formula & symmetry & case & method & maximum zone-centre vibrational frequency of the computational cell [cm-1] \\
\hline
Cu2AlGaO4 & P-3m1 & 1 + 1 superlattice & r2SCAN & 794.3 \\